Simulation summary

| Formula | Space group | Theory | Remark | ΔHf [eV/atom] |
|---|---|---|---|---|
| LaIrSiP | P4/nmm | LAK | - | -1.3 |
| MgNbIrNi | F-43m | DFT-r2SCAN | - | -0.4 |
| Ba2 H4 Pt1 | I4/mmm | DFT-PBEsol | - | -0.6 |
| Al3 Co1 Ru2 Ti3 | P-62m | DFT-HSE06 | - | -0.6 |
| Cd5 Li1 Pd2 | Cmmm | AM05 | doubtful: it includes the strain energy of another functional's geometry | -0.3 |
| N2 O3 Si3 | Cmcm | MACE-MPA-0 (machine-learned potential) | - | -1.8 |
| Hg1 Mg4 O6 Zn1 | C2/m | DFT-HSE06 | - | -2.0 |
| Ga5 In1 Sb7 Sc1 | R3m | PET-MAD-S 1.6 (machine-learned potential) | - | -0.3 |
| GaSnSb | P-3m1 | DFT-PBEsol | - | 0.0 |
| S1 Sb1 Sc2 | P-6m2 | optPBE-vdW | - | -1.4 |
| Ta1 W1 | Pmm2 | DFT (LDA) | - | 0.1 |
| ordered SnS0.4Se0.4Te0.2 | R3m | PBEsol+SOC | doubtful: it includes the strain energy of another functional's geometry | -0.4 |
| ScZrSi2Bi2 | P4mm | DFT-HSE06 | - | -0.4 |
| Al5 N6 Sc1 | P3m1 | DFT-PBEsol | - | -1.5 |
| double antiperovskite Li6OSI2 | - | DFT-PBEsol | - | -1.5 |
| Ba3 In2 O6 | I4/mmm | DFT-r2SCAN | - | -2.4 |
| ordered Mg0.5Zn0.5Ga2O4 | R3m | r²SCAN+D3(BJ)-ATM | - | -2.2 |
| Cl6 K1 V1 | R-3 | PET-OMAD-S (machine-learned potential) | - | -1.3 |
| S1 Sr3 Te2 | I4/mmm | DFT-PBEsol | - | -1.8 |
| As1 Cs1 Zn1 | C2/m | r²SCAN+D3(BJ) | - | -0.5 |
| As1 Ga3 P1 Sb1 | Imm2 | DFT (LDA) | - | -0.2 |
| Ag1 Au1 Cd1 Ge1 Te4 | I-4 | DFT-HSE06 | doubtful: it includes the strain energy of another functional's geometry | -0.2 |
| Bi1 Se3 Si1 | P-31m | r²SCAN+D3(BJ) | - | -0.5 |
| Ga1 O1 Ti1 | P4/nmm | DFT-HSE06 | - | -1.2 |